crystal	symmetry	case	theory	barrier for electrons from InP by DD-RSH-CAM [eV]	barrier for holes from InP by DD-RSH-CAM [eV]	limiting barrier from InP by DD-RSH-CAM [eV]
In2AlP3	Imm2	(010) surface, against: InP	band alignment in DD-RSH-CAM (as a correction to r2SCAN)	0.67	0.16	0.16